Computed values

According to r²SCAN+rVV10, NaTlB₂Br₈ [R3̄] has a hole mass (in the ab plane) of 7.6 m_e and a hole mass (along c) of 4.2 m_e.

According to r2SCAN meta-GGA, AuCrSe4 [P2/m] has a hole mass (at 3° from the normal to the bc plane) of 0.34 m_e, a hole mass (along b) of 0.63 m_e and a hole mass (at 3° from c) of 0.81 m_e.

At the r²SCAN+U+rVV10 shifted to the HSE06 gap level, TlSrMnBr₅ [C2/c] shows a refractive index at 589 nm (at 8° from c) of 1.84, a refractive index at 589 nm (nearly perpendicular to the bc plane) of 1.87 and a refractive index at 589 nm (along b) of 1.89.

According to r2SCAN meta-GGA, Ce₆TiSi₂S₁₄ [P3] has a mean Bader basin volume (Ce) of 20.1 Å³, a mean Bader basin volume (Ti) of 10.5 Å³, a mean Bader basin volume (Si) of 5.4 Å³ and a mean Bader basin volume (S) of 27.4 Å³.

According to r2SCAN meta-GGA, Ba₂NdSbO₆ [Fm3̄m] has a mean Bader basin volume (Ba) of 23.9 Å³, a mean Bader basin volume (Nd) of 15.5 Å³, a mean Bader basin volume (Sb) of 8.7 Å³ and a mean Bader basin volume (O) of 14.5 Å³.

According to r²SCAN shifted to the HSE06 gap, ZrTi₂O₆ [P1] has a refractive index at 589 nm (along b) of 2.26, a refractive index at 589 nm (at 6° from c) of 2.39 and a refractive index at 589 nm (nearly perpendicular to the bc plane) of 2.42.

According to r2SCAN meta-GGA, HfZr₂N₄ [Cmcm] has a shear modulus of 119 GPa, a Young's modulus of 305 GPa, a Poisson ratio of 0.29, a density of 8.14 g/cm³, a hydrostatic bulk modulus of 235 GPa and a universal anisotropy index of 1.2.

At the r2SCAN meta-GGA level, Ba₂EuCmO₆ [Fm3̄m] shows a sizes of spin moments (with spin-orbit coupling, Eu) of 5.81 μB, a sizes of spin moments (with spin-orbit coupling, Cm) of 4.89 μB, a sizes of spin moments (with spin-orbit coupling, O) of 0.13 μB and a net spin moment (with spin-orbit coupling) of 10.85 μB per formula unit.

At the r²SCAN+rVV10 level, C₁₁H₁₈N₄S₃ [P2₁] shows a nearest neighbours (C–H) of 1.09 Å, a nearest neighbours (C–N) of 1.31 Å and a nearest neighbours (C–S) of 1.68 Å.

At the r²SCAN+U+rVV10 level, NpTiCl6 [C2/m] shows a hole mass (along [10−1]) of 1.7 m_e, a hole mass (along [101]) of 18 m_e and a hole mass (along b) of 31 m_e.

According to HSE06 hybrid DFT, CaP4 [P21/c] has a computed band gap of 1.09 eV.

According to HSE06 hybrid DFT, KLiFeBr₄ [I4̄] has a computed band gap of 3.72 eV.